Simulation summary

## wurtzite AlN(0001) film sandwiched between two Pt(111) electrodes under short-circuit boundary conditions, 8 cation planes thick, fcc Pt strained to fit the film, abrupt single-domain model, with 1 N added for each outermost cation at its top interface, polarized toward the top interface
RPBE on r2SCAN+rVV10 geometries results
remark: not checked against measurements; an electrode reconstructed; an electrode reconstructed in the reference capacitor; includes any change in the interface's reconstruction
energy change from the stoichiometric interface (relative to N2 at 0 K, uncorrected): 1.60 eV per N added